DFT results

Compound; Space group; Functional; Result
monoclinic NbCr3Cu2S8; C2, monoclinic; r2SCAN; "mean Bader basin volume (Cu) 13.5 Å³; mean Bader basin volume (Cr) 9.7 Å³; mean Bader basin volume (Nb) 11.9 Å³; mean Bader basin volume (S) 22.2 Å³"
cubic Al2Ti6C; Fm-3m, cubic; r2SCAN; "mean Bader basin volume (Ti) 13.0 Å³; mean Bader basin volume (Al) 23.7 Å³; mean Bader basin volume (C) 13.8 Å³"
orthorhombic In3Mg2Sc3; Immm, orthorhombic; r2SCAN; "mean Bader basin volume (Sc) 14.9 Å³; mean Bader basin volume (Mg) 9.7 Å³; mean Bader basin volume (In) 38.5 Å³"
rhombohedral BiLiNa2Br6; R3, rhombohedral; r²SCAN+rVV10; "mean Bader basin volume (Na) 9.4 Å³; mean Bader basin volume (Li) 4.0 Å³; mean Bader basin volume (Bi) 21.9 Å³; mean Bader basin volume (Br) 41.4 Å³"
rhombohedral Au12Ag5Ba2; R-3m, rhombohedral; r2SCAN; "mean Bader basin volume (Ba) 24.5 Å³; mean Bader basin volume (Ag) 17.1 Å³; mean Bader basin volume (Au) 21.1 Å³"
La3ScIn4; P4/mmm; r2SCAN; "mean Bader basin volume (La) 26.1 Å³; mean Bader basin volume (Sc) 14.0 Å³; mean Bader basin volume (In) 34.2 Å³"
monoclinic MoSnCa2O6; P2_1/c, monoclinic; r2SCAN; "mean Bader basin volume (Ca) 11.5 Å³; mean Bader basin volume (Sn) 9.8 Å³; mean Bader basin volume (Mo) 10.5 Å³; mean Bader basin volume (O) 13.1 Å³"
monoclinic C16H16O5; C2, monoclinic; r²SCAN+rVV10; "mean Bader basin volume (C) 8.2 Å³; mean Bader basin volume (H) 5.9 Å³; mean Bader basin volume (O) 16.4 Å³"
orthorhombic SnFe5; Cmmm, orthorhombic; r2SCAN; "mean Bader basin volume (Fe) 12.3 Å³; mean Bader basin volume (Sn) 17.5 Å³"
cubic Ba6Na16N; Im-3m, cubic; r2SCAN; "mean Bader basin volume (Na) 31.9 Å³; mean Bader basin volume (Ba) 54.2 Å³; mean Bader basin volume (N) 22.2 Å³"
hexagonal Sn2IrRuMg4; P-6m2, hexagonal; r2SCAN; "mean Bader basin volume (Mg) 6.7 Å³; mean Bader basin volume (Ru) 36.0 Å³; mean Bader basin volume (Ir) 37.6 Å³; mean Bader basin volume (Sn) 26.7 Å³"
tetragonal Al2Zr2Mg; P4/mbm, tetragonal; r2SCAN; "mean Bader basin volume (Mg) 7.5 Å³; mean Bader basin volume (Zr) 19.6 Å³; mean Bader basin volume (Al) 26.2 Å³"